DFT results

## the aqueous cleavage of the Si-C bond of Si(OH)3-CH2CH2SiH3 (a cluster model of SiC or SiCO) by acid hydrolysis with H3O⁺, 3 further explicit waters, etchant at 1 mol/L, dissociative path
ωB97M-V/C-PCM//B3LYP-D4 results
remark: this method missed its lab check; probably too high, as the hydronium must stay beside the bond
relative Gibbs energy of the pre-reactive complex (25 °C, separated reactants as zero): 23.6 kJ mol⁻¹
Gibbs energy of the first transition state relative to the separated reactants (Si-C breaks and 2 H transfers, 25 °C): 191.9 kJ/mol
G_INT − ΣG(isolated reactants) at 25 °C for the bond-broken intermediate with the vacated site unoccupied: 103.3 kJ mol⁻¹
product-complex free energy at 25 °C, referenced to the free reactants: -46.5 kJ mol⁻¹

## aqueous oxidation of the Si-Si bond of SiH-Si under the dimer of a nine-atom cage cut from Si(100) and capped with H (a cluster model of silicon) by peracetic acid, etchant conc. 1 M, single-step oxidation, 3 added explicit H₂O
PBE0-D3(BJ)/SMD//B3LYP-D4 results
remark: this method missed its lab check
relative Gibbs energy of the pre-reactive complex (25 °C, separated reactants as zero): 19.8 kJ mol⁻¹
Gibbs energy of the transition state relative to the separated reactants (2 Si-O bonds form, Si-Si breaks, O-O breaks and 4 H transfers, 25 °C): 100.0 kJ/mol
product-complex free energy at 25 °C, referenced to the free reactants: -431.9 kJ mol⁻¹

## HF2⁻ attack on an YF2(H2O)-OY(OH)2(H2O) cluster representing Y2O3 with Y–O bond rupture in aqueous medium, 3 additional explicit water molecules, 1 M etchant, pathway in which the metal first binds the incoming group
PBE0-D3(BJ)/SMD//B3LYP-D4 results
remark: this method missed its lab check; includes the metal's uptake of water; the metal may hold too few waters; forms with a further bridge, which can be much lower, were left out
relative Gibbs energy of the pre-reactive complex (25 °C, separated reactants as zero): -75.0 kJ mol⁻¹
Gibbs free energy of the first transition state (Y-F bond formation) relative to the separated reactants at 25 °C: -46.7 kJ mol⁻¹
relative Gibbs energy of intermediate 1 (bond intact, new group other than H2O on the metal center, 25 °C, separated reactants = 0): -101.1 kJ mol⁻¹
G_rel(TS2) at 25 °C (Y–F bond making, isolated reactants = 0): -70.2 kJ mol⁻¹
relative Gibbs energy ΔG of INT2 (bond uncleaved, incoming non-water group bound to the metal, 25 °C, separated reactants as zero): -112.4 kJ mol⁻¹
product-complex free energy at 25 °C, referenced to the free reactants: -82.7 kJ mol⁻¹

## Ge-H cleavage reaction between the HF2⁻ anion and SiGe in aqueous media (cluster model: Ge(SiH3)2F-H), 3 more waters included explicitly, 1 mol dm⁻³ etchant, proceeds directly with no adduct
PBE0-D3(BJ)/SMD//B3LYP-D4 results
remark: this method missed its lab check
relative Gibbs energy of the pre-reactive complex (25 °C, separated reactants as zero): 19.0 kJ mol⁻¹
Gibbs energy of the transition state relative to the separated reactants (2 Ge-F bonds form, Ge-H breaks and H transfer, 25 °C): 120.7 kJ/mol
product-complex free energy at 25 °C, referenced to the free reactants: 7.7 kJ mol⁻¹

## NH2O⁻ attack on a Si(OSiH3)2F-OSiH3 cluster representing SiO2 with Si–O bond rupture in aqueous medium, 3 additional explicit H₂O, etchant at 1 mol L⁻¹, associative reaction path
LC-ωPBE-D3(BJ)/SMD//B3LYP-D4 results
remark: this method missed its lab check
relative Gibbs energy of the pre-reactive complex (25 °C, separated reactants as zero): 25.6 kJ mol⁻¹
relative Gibbs energy of TS1 (Si-O bond forming and H transfer, 25 °C, separated reactants taken as zero): 45.8 kJ mol⁻¹
G(first intermediate, adduct) − G(separated reactants) at 25 °C: -31.7 kJ mol⁻¹
G_rel(TS2) at 25 °C (Si–O bond making, isolated reactants = 0): 9.5 kJ mol⁻¹
Gibbs free energy of the second intermediate (adduct) relative to the separated reactants at 25 °C: -11.3 kJ mol⁻¹
Gibbs free energy of TS3 (Si-O bond cleavage) relative to the separated reactants at 25 °C: 25.2 kJ mol⁻¹

## the aqueous cleavage of the Si-N bond of Si(OSiH3)2(OH)-NHSiH3 (a cluster model of silicon oxynitride) by HF, 3 further explicit waters, etchant at 1 mol/L, associative path
ωB97M-V/SMD//B3LYP-D4 results
remark: this method missed its lab check
relative Gibbs energy of the pre-reactive complex (25 °C, separated reactants as zero): 28.8 kJ mol⁻¹
relative Gibbs energy of TS1 (Si-F bond forming and H transfer, 25 °C, separated reactants taken as zero): 54.0 kJ mol⁻¹
G(first intermediate, adduct) − G(separated reactants) at 25 °C: 47.6 kJ mol⁻¹
Gibbs free energy of the second intermediate (adduct) relative to the separated reactants at 25 °C: -3.0 kJ mol⁻¹
Gibbs free energy of TS3 (Si-N bond cleavage) relative to the separated reactants at 25 °C: 0.5 kJ mol⁻¹
product-complex free energy at 25 °C, referenced to the free reactants: -16.4 kJ mol⁻¹

## Ti–N bond-breaking reaction of Ti(OH)3-NHTi(OH)3 (a cluster representing an oxidized titanium nitride surface) with Cl⁻ in water, 3 additional explicit water molecules, 1 M etchant, pathway in which the metal first binds the incoming group
ωB97M-V/C-PCM//B3LYP-D4 results
remark: this method missed its lab check; includes the metal's uptake of water; the metal may hold too few waters; forms with a further bridge, which can be much lower, were left out
relative Gibbs energy of the pre-reactive complex (25 °C, separated reactants as zero): -23.0 kJ mol⁻¹
Gibbs free energy of the first transition state (Ti-Cl bond formation) relative to the separated reactants at 25 °C: 27.6 kJ mol⁻¹
relative Gibbs energy of intermediate 1 (bond intact, new group other than H2O on the metal center, 25 °C, separated reactants = 0): 8.6 kJ mol⁻¹
Gibbs free energy change from the isolated reactants to the second transition state (involving 2 H transfers) at 25 °C: 95.3 kJ mol⁻¹
relative Gibbs energy ΔG of INT2 (bond uncleaved, incoming non-water group bound to the metal, 25 °C, separated reactants as zero): -19.1 kJ mol⁻¹
Gibbs free energy of TS3 (Ti-N bond cleavage) relative to the separated reactants at 25 °C: -3.5 kJ mol⁻¹

## aqueous reaction of the HF2⁻ ion with Ge(OH)3-NH2 (a model cluster for the oxidised surface of germanium nitride) that breaks the Ge–N bond, 3 additional explicit H₂O, etchant at 1 mol L⁻¹, associative reaction path
PBE0-D3(BJ)/SMD//B3LYP-D4 results
remark: this method missed its lab check
relative Gibbs energy of the pre-reactive complex (25 °C, separated reactants as zero): 7.6 kJ mol⁻¹
Gibbs free energy of the first transition state (Ge-F bond formation) relative to the separated reactants at 25 °C: 26.0 kJ mol⁻¹
G(first intermediate, adduct) − G(separated reactants) at 25 °C: -20.0 kJ mol⁻¹
G_rel(TS2) at 25 °C (Ge–F bond making, isolated reactants = 0): 11.3 kJ mol⁻¹
Gibbs free energy of the second intermediate (adduct) relative to the separated reactants at 25 °C: -20.5 kJ mol⁻¹
Gibbs free energy of TS3 (Ge-N bond cleavage) relative to the separated reactants at 25 °C: 11.5 kJ mol⁻¹

## oxidation of the Si-Si bond in the silicon cluster model SiH(SiH3)F-SiH3 by H2O2 in aqueous solution, explicit solvation by 3 extra waters, 1 molar etchant, oxidation in more than one elementary step
PBE0-D3(BJ)/SMD//B3LYP-D4 results
remark: this method missed its lab check
relative Gibbs energy of the pre-reactive complex (25 °C, separated reactants as zero): 24.3 kJ mol⁻¹
free energy of the adduct intermediate relative to the isolated reactants at 25 °C: 42.0 kJ mol⁻¹
TS2 free energy relative to the sum of the isolated reactants (Si-O forms as Si-Si and O-O break with H transfer, T = 25 °C): 63.1 kJ mol⁻¹
product-complex free energy at 25 °C, referenced to the free reactants: -476.6 kJ mol⁻¹

## Si–Ge bond cleavage in Si(GeH3)(OH)2-GeH3 (SiGe cluster model) by HF with HCl in aqueous solution, 3 more waters included explicitly, 1 mol dm⁻³ etchant with its components already associated, proceeds associatively
ωB97M-V/SMD//B3LYP-D4 results
remark: this method missed its lab check
relative Gibbs energy of the pre-reactive complex (25 °C, separated reactants as zero): 19.0 kJ mol⁻¹
relative Gibbs energy of TS1 (Si-F bond forming and H transfer, 25 °C, separated reactants taken as zero): 65.6 kJ mol⁻¹
G(first intermediate, adduct) − G(separated reactants) at 25 °C: 56.8 kJ mol⁻¹
G(TS2) − G(separated reactants) for the Si–Ge bond-breaking step at 25 °C: 66.9 kJ mol⁻¹
ΔG of the second intermediate vs. separated reactants (bond broken, new group bound to the center, 25 °C): 56.4 kJ mol⁻¹
product-complex free energy at 25 °C, referenced to the free reactants: -98.4 kJ mol⁻¹

## oxidation of the Si–H bond in the silicon cluster model SiH(SiH3)2–H by aqueous H2SO5, extra explicit H2O: 3, etchant: 1 M and preassociated, oxidation: single-step
ωB97M-V/SMD//B3LYP-D4 results
remark: this method missed its lab check
relative Gibbs energy of the pre-reactive complex (25 °C, separated reactants as zero): 31.7 kJ mol⁻¹
product-complex free energy at 25 °C, referenced to the free reactants: -396.2 kJ mol⁻¹

## the aqueous cleavage of the Sc-O bond of Sc(OH)2(H2O)-OSc(OH)2(H2O) (a cluster model of Sc2O3) by OH⁻, 3 further explicit waters, etchant at 1 mol/L, hydrolysis
ωB97M-V/C-PCM//B3LYP-D4 results
remark: this method missed its lab check; includes the metal's uptake of water; the metal may hold too few waters; forms with a further bridge, which can be much lower, were left out
relative Gibbs energy of the pre-reactive complex (25 °C, separated reactants as zero): -121.4 kJ mol⁻¹
Gibbs free energy of activation for Sc–O bond cleavage at 25 °C relative to the separated reactants: -69.3 kJ mol⁻¹
product-complex free energy at 25 °C, referenced to the free reactants: -74.4 kJ mol⁻¹

## H3O⁺-promoted hydrolysis of the Si–N bond of the Si3N4 model cluster Si(NH2)2(OH)-NHSiH3 in water, 3 additional explicit H₂O, etchant at 1 mol L⁻¹, associative reaction path
r2SCAN-D4/SMD//B3LYP-D4 results
remark: this method missed its lab check
relative Gibbs energy of the pre-reactive complex (25 °C, separated reactants as zero): -24.2 kJ mol⁻¹
Gibbs free energy of the first transition state (Si-O bond formation) relative to the separated reactants at 25 °C: -1.6 kJ mol⁻¹
G(first intermediate, adduct) − G(separated reactants) at 25 °C: -22.3 kJ mol⁻¹
Gibbs free energy change from the isolated reactants to the second transition state (involving 3 H transfers) at 25 °C: -15.5 kJ mol⁻¹
Gibbs free energy of the second intermediate (adduct) relative to the separated reactants at 25 °C: -69.7 kJ mol⁻¹
Gibbs free energy of TS3 (Si-O bond formation) relative to the separated reactants at 25 °C: -20.0 kJ mol⁻¹

## OH⁻ attack on a Zr(OH)3-OZr(OH)3 cluster representing ZrO2 with Zr–O bond rupture in aqueous medium, extra explicit H2O: 3, etchant: 1 mol/L, reaction type: hydrolysis
ωB97M-V/SMD//B3LYP-D4 results
remark: this method missed its lab check; includes the metal's uptake of water; the metal may hold too few waters; forms with a further bridge, which can be much lower, were left out
relative Gibbs energy of the pre-reactive complex (25 °C, separated reactants as zero): -96.0 kJ mol⁻¹
Gibbs free energy of activation for Zr–O bond cleavage at 25 °C relative to the separated reactants: -46.8 kJ mol⁻¹
product-complex free energy at 25 °C, referenced to the free reactants: -76.5 kJ mol⁻¹

## neutral In–N bond hydrolysis in InCl2(H2O)–NH2 (InN cluster model) in water, model with 3 extra explicit waters, bond hydrolysis in pure water
PBE0-D3(BJ)/SMD//B3LYP-D4 results
remark: this method missed its lab check; includes the metal's uptake of water; the metal may hold too few waters
relative Gibbs energy of the pre-reactive complex (25 °C, separated reactants as zero): -2.3 kJ mol⁻¹
Gibbs free energy of activation for In–N bond cleavage at 25 °C relative to the separated reactants: 49.1 kJ mol⁻¹
product-complex free energy at 25 °C, referenced to the free reactants: 12.5 kJ mol⁻¹

## the aqueous oxidation of the Si-H bond of Si(SiH3)3-H (a cluster model of silicon) by HO2⁻, 3 further explicit waters, etchant at 1 mol/L, multistep oxidation
LC-ωPBE-D3(BJ)/SMD//B3LYP-D4 results
remark: this method missed its lab check
relative Gibbs energy of the pre-reactive complex (25 °C, separated reactants as zero): 24.8 kJ mol⁻¹
Gibbs free energy of the first transition state (Si-O bond formation) relative to the separated reactants at 25 °C: 42.3 kJ mol⁻¹
free energy of the adduct intermediate relative to the isolated reactants at 25 °C: 33.6 kJ mol⁻¹
TS2 free energy relative to the sum of the isolated reactants (H-O forms as Si-H and O-O break with H transfer, T = 25 °C): 115.6 kJ mol⁻¹
product-complex free energy at 25 °C, referenced to the free reactants: -405.8 kJ mol⁻¹

## aqueous cleavage of the Ge-O bond of GeH(GeH3)2-OH (a cluster model of germanium) by HF2⁻, 3 additional explicit H₂O, etchant at 1 mol L⁻¹, associative reaction path
r2SCAN-D4/SMD//B3LYP-D4 results
remark: this method missed its lab check
relative Gibbs energy of the pre-reactive complex (25 °C, separated reactants as zero): 14.8 kJ mol⁻¹
ΔG_TS1 vs. isolated reactants (Ge–F bond making plus 2 H transfers, T = 25 °C): 38.7 kJ mol⁻¹
G(first intermediate, adduct) − G(separated reactants) at 25 °C: 35.2 kJ mol⁻¹
Gibbs free energy change from the isolated reactants to the second transition state (involving 2 H transfers) at 25 °C: 40.0 kJ mol⁻¹
Gibbs free energy of the second intermediate (adduct) relative to the separated reactants at 25 °C: 23.9 kJ mol⁻¹
product-complex free energy at 25 °C, referenced to the free reactants: 12.1 kJ mol⁻¹

## Si–O bond cleavage in Si(OSiH3)2F-OSiH3 (SiO2 cluster model) by HF2⁻ and NH4⁺ in aqueous solution, 3 more waters included explicitly, 1 mol dm⁻³ etchant with its components already associated, proceeds associatively
ωB97M-V/C-PCM//B3LYP-D4 results
remark: this method missed its lab check
relative Gibbs energy of the pre-reactive complex (25 °C, separated reactants as zero): 39.1 kJ mol⁻¹
Gibbs free energy of the first transition state (Si-F bond formation) relative to the separated reactants at 25 °C: 54.3 kJ mol⁻¹
free energy of the adduct intermediate relative to the isolated reactants at 25 °C: 16.4 kJ mol⁻¹
free energy of the second transition state (Si–O bond breaking and hydrogen transfer) with respect to the isolated reactants at 25 °C: 60.7 kJ mol⁻¹
product-complex free energy at 25 °C, referenced to the free reactants: 12.3 kJ mol⁻¹

## Si–Si bond-breaking reaction in H2O solution between the OH⁻ anion and an edge Si(OH)2-Si unit of the H-saturated Si10 cage representing a silicon (100) facet, 3 additional explicit H₂O, etchant at 1 mol L⁻¹, associative reaction path
PBE0-D3(BJ)/SMD//B3LYP-D4 results
remark: this method missed its lab check
relative Gibbs energy of the pre-reactive complex (25 °C, separated reactants as zero): -25.3 kJ mol⁻¹
Gibbs free energy of the first transition state (Si-O bond formation) relative to the separated reactants at 25 °C: 41.7 kJ mol⁻¹
G(first intermediate, adduct) − G(separated reactants) at 25 °C: 9.4 kJ mol⁻¹
ΔG of the second intermediate vs. separated reactants (bond broken, new group bound to the center, 25 °C): -34.3 kJ mol⁻¹
Gibbs energy ΔG of transition state 3 (hydrogen transfer step) with respect to infinitely separated reactants at 25 °C: -21.5 kJ mol⁻¹
product-complex free energy at 25 °C, referenced to the free reactants: -87.6 kJ mol⁻¹

## HF-aided aqueous reaction of water with the SiGe model cluster Ge(SiH3)(OH)2-SiH3 that breaks the Ge–Si bond, 3 more waters included explicitly, 1 mol dm⁻³ etchant, proceeds directly with no adduct
r2SCAN-D4/SMD//B3LYP-D4 results
remark: this method missed its lab check
relative Gibbs energy of the pre-reactive complex (25 °C, separated reactants as zero): 11.7 kJ mol⁻¹
relative free energy of the TS (Ge-O formation, Ge-Si cleavage and H transfer, separated reactants = 0, 25 °C): 150.7 kJ mol⁻¹
product-complex free energy at 25 °C, referenced to the free reactants: -7.0 kJ mol⁻¹

## the aqueous cleavage of the Si-Si bond of Si(OH)3-SiH3 (a cluster model of silicon) by HF, 2 further explicit waters, etchant at 1 mol/L, associative path
PBE0-D3(BJ)/SMD//B3LYP-D4 results
remark: this method missed its lab check
relative Gibbs energy of the pre-reactive complex (25 °C, separated reactants as zero): 14.8 kJ mol⁻¹
ΔG_TS1 vs. isolated reactants (Si–F bond making plus 2 H transfers, T = 25 °C): 57.0 kJ mol⁻¹
free energy of the adduct intermediate relative to the isolated reactants at 25 °C: 50.4 kJ mol⁻¹
Gibbs free energy of TS2 (Si–Si cleavage with 2 H transfers) relative to the separated reactants at 25 °C: 85.4 kJ mol⁻¹
product-complex free energy at 25 °C, referenced to the free reactants: -100.0 kJ mol⁻¹

## aqueous-phase hydrolysis of the Y-O linkage by H3O⁺ in the YCl2(H2O)-OY(OH)2(H2O) cluster representing Y2O3, extra explicit H2O: 3, etchant: 1 mol/L, reaction type: hydrolysis
ωB97M-V/C-PCM//B3LYP-D4 results
remark: this method missed its lab check; includes the metal's uptake of water; the metal may hold too few waters; forms with a further bridge, which can be much lower, were left out
relative Gibbs energy of the pre-reactive complex (25 °C, separated reactants as zero): -225.2 kJ mol⁻¹
Gibbs free energy of activation for Y–O bond cleavage at 25 °C relative to the separated reactants: -153.2 kJ mol⁻¹
product-complex free energy at 25 °C, referenced to the free reactants: -143.7 kJ mol⁻¹

## the aqueous cleavage of the Zr-O bond of Zr(OH)3-OZr(OH)3 (a cluster model of ZrO2) by H3PO4, 3 further explicit waters, etchant at 1 mol/L, a path on which the metal first binds the new group
r2SCAN-D4/SMD//B3LYP-D4 results
remark: this method missed its lab check; includes the metal's uptake of water; the metal may hold too few waters; forms with a further bridge, which can be much lower, were left out
relative Gibbs energy of the pre-reactive complex (25 °C, separated reactants as zero): -86.5 kJ mol⁻¹
Gibbs free energy of the first transition state (Zr-O bond formation) relative to the separated reactants at 25 °C: -79.7 kJ mol⁻¹
relative Gibbs energy of intermediate 1 (bond intact, new group other than H2O on the metal center, 25 °C, separated reactants = 0): -119.9 kJ mol⁻¹
G_rel(TS2) at 25 °C (Zr–O bond making, isolated reactants = 0): -79.2 kJ mol⁻¹
relative Gibbs energy ΔG of INT2 (bond uncleaved, incoming non-water group bound to the metal, 25 °C, separated reactants as zero): -114.2 kJ mol⁻¹
G(TS3, 2 H transfers) − ΣG(isolated reactants) at 25 °C: -77.2 kJ mol⁻¹

## the aqueous cleavage of the Si-C bond of Si(NH2)3-CH2SiH3 (a cluster model of SiCN) by water, 3 further explicit waters, in pure water, associative path
PBE0-D3(BJ)/SMD//B3LYP-D4 results
remark: this method missed its lab check
relative Gibbs energy of the pre-reactive complex (25 °C, separated reactants as zero): -1.7 kJ mol⁻¹
Gibbs free energy of the first transition state (Si-O bond formation) relative to the separated reactants at 25 °C: 69.4 kJ mol⁻¹
G(first intermediate, adduct) − G(separated reactants) at 25 °C: -10.6 kJ mol⁻¹
G(TS2) − G(separated reactants) at 25 °C (TS2: Si–O formation + 2 H transfers): 80.2 kJ mol⁻¹
Gibbs free energy of the second intermediate (adduct) relative to the separated reactants at 25 °C: 11.7 kJ mol⁻¹
Gibbs energy of the third transition state relative to the separated reactants (Si-C breaks and H transfer, 25 °C): 100.6 kJ/mol

## aqueous-phase Si–O bond scission via O-attack of NH2OH on the SiO2 model cluster Si(OH)2F-OSi(OH)3, 3 additional explicit H₂O, etchant at 1 mol L⁻¹, associative reaction path
r2SCAN-D4/SMD//B3LYP-D4 results
remark: this method missed its lab check
relative Gibbs energy of the pre-reactive complex (25 °C, separated reactants as zero): -9.1 kJ mol⁻¹
Gibbs free energy of the first transition state (Si-O bond formation) relative to the separated reactants at 25 °C: 18.1 kJ mol⁻¹
G(first intermediate, adduct) − G(separated reactants) at 25 °C: -1.6 kJ mol⁻¹
Gibbs free energy of the second intermediate (adduct) relative to the separated reactants at 25 °C: 58.5 kJ mol⁻¹
Gibbs free energy of TS3 (Si-O bond cleavage) relative to the separated reactants at 25 °C: 65.5 kJ mol⁻¹
product-complex free energy at 25 °C, referenced to the free reactants: 24.7 kJ mol⁻¹

## reaction of HCl with Si(OSiH3)F2–OSiH3 (model compound for SiO2) that cleaves the Si–O linkage in aqueous solution, 3 more waters included explicitly, 1 mol dm⁻³ etchant with its components already associated, proceeds associatively
ωB97M-V/C-PCM//B3LYP-D4 results
remark: this method missed its lab check
relative Gibbs energy of the pre-reactive complex (25 °C, separated reactants as zero): 31.0 kJ mol⁻¹
Gibbs free energy of the first transition state (Si-O bond formation) relative to the separated reactants at 25 °C: 67.8 kJ mol⁻¹
G(first intermediate, adduct) − G(separated reactants) at 25 °C: 62.4 kJ mol⁻¹
Gibbs free energy of TS2 (Si–Cl bond formation with H transfer) relative to the separated reactants at 25 °C: 97.2 kJ mol⁻¹
Gibbs free energy of the second intermediate (adduct) relative to the separated reactants at 25 °C: 79.1 kJ mol⁻¹
Gibbs free energy of TS3 (Si-O bond cleavage) relative to the separated reactants at 25 °C: 95.9 kJ mol⁻¹

## Si-Br bond cleavage in SiH2(SiH3)-Br (cluster model of halogen-etched Si) by aqueous OH⁻, 3 more waters included explicitly, 1 mol dm⁻³ etchant, proceeds directly with no adduct
PBE0-D3(BJ)/SMD//B3LYP-D4 results
remark: this method missed its lab check
relative Gibbs energy of the pre-reactive complex (25 °C, separated reactants as zero): 33.5 kJ mol⁻¹
product-complex free energy at 25 °C, referenced to the free reactants: -94.0 kJ mol⁻¹

## neutral In–P bond hydrolysis in In(OH)2(H2O)–PH2 (InP cluster model) in water, 1 further explicit water, in pure water, hydrolysis
r2SCAN-D4/SMD//B3LYP-D4 results
remark: this method missed its lab check; includes the metal's uptake of water; the metal may hold too few waters
relative Gibbs energy of the pre-reactive complex (25 °C, separated reactants as zero): -5.2 kJ mol⁻¹
Gibbs energy of the first transition state relative to the separated reactants (3 H transfers, 25 °C): 74.0 kJ/mol
free energy of the intermediate with respect to the isolated reactants at 25 °C (bond unbroken, no new group on the metal center except water): 31.5 kJ mol⁻¹
product-complex free energy at 25 °C, referenced to the free reactants: 43.5 kJ mol⁻¹

## the aqueous cleavage of the Si-N bond of Si(OH)3-NHSiH3 (a cluster model of silicon nitride) by water (helped by F⁻), 3 further explicit waters, etchant at 1 mol/L, direct path with no adduct
ωB97M-V/C-PCM//B3LYP-D4 results
remark: this method missed its lab check
relative Gibbs energy of the pre-reactive complex (25 °C, separated reactants as zero): 4.9 kJ mol⁻¹
relative free energy of the TS (Si-O formation, Si-N cleavage and H transfer, separated reactants = 0, 25 °C): 76.5 kJ mol⁻¹
product-complex free energy at 25 °C, referenced to the free reactants: -19.5 kJ mol⁻¹

## reaction of the silicon oxynitride model cluster Si(OSiH3)(NH2)2-NHSiH3 with aqueous HF2⁻ to break the Si–N bond, 3 additional explicit H₂O, etchant at 1 mol L⁻¹, associative reaction path
PBE0-D3(BJ)/SMD//B3LYP-D4 results
remark: this method missed its lab check
relative Gibbs energy of the pre-reactive complex (25 °C, separated reactants as zero): 23.6 kJ mol⁻¹
Gibbs free energy of the first transition state (Si-F bond formation) relative to the separated reactants at 25 °C: 43.4 kJ mol⁻¹
G(first intermediate, adduct) − G(separated reactants) at 25 °C: -27.7 kJ mol⁻¹
Gibbs free energy of the second intermediate (adduct) relative to the separated reactants at 25 °C: 50.3 kJ mol⁻¹
Gibbs free energy of the third intermediate (adduct) relative to the separated reactants at 25 °C: 13.8 kJ mol⁻¹
ΔG(TS4) vs. separated reactants (Si–N cleavage, 25 °C): 35.2 kJ mol⁻¹

## breaking of the silicon–silicon bond in SiH3-SiH3 (a molecular model of silicon) by the H2F3⁻ ion in water, 3 additional explicit H₂O, etchant at 1 mol L⁻¹, associative reaction path
PBE0-D3(BJ)/SMD//B3LYP-D4 results
remark: this method missed its lab check
relative Gibbs energy of the pre-reactive complex (25 °C, separated reactants as zero): 28.2 kJ mol⁻¹
ΔG_TS1 vs. isolated reactants (Si–F bond making plus 2 H transfers, T = 25 °C): 77.1 kJ mol⁻¹
free energy of the adduct intermediate relative to the isolated reactants at 25 °C: 63.7 kJ mol⁻¹
Gibbs free energy of TS2 (Si–Si cleavage with 2 H transfers) relative to the separated reactants at 25 °C: 95.9 kJ mol⁻¹
product-complex free energy at 25 °C, referenced to the free reactants: -43.5 kJ mol⁻¹

## reaction of HF with SiH(SiH3)2–GeH3 (model compound for SiGe) that cleaves the Si–Ge linkage in aqueous solution, 3 additional explicit H₂O, etchant at 1 mol L⁻¹, associative reaction path
LC-ωPBE-D3(BJ)/SMD//B3LYP-D4 results
remark: this method missed its lab check
relative Gibbs energy of the pre-reactive complex (25 °C, separated reactants as zero): 29.6 kJ mol⁻¹
G(first intermediate, adduct) − G(separated reactants) at 25 °C: 86.5 kJ mol⁻¹
ΔG of the second intermediate vs. separated reactants (bond broken, new group bound to the center, 25 °C): 126.0 kJ mol⁻¹
product-complex free energy at 25 °C, referenced to the free reactants: -18.3 kJ mol⁻¹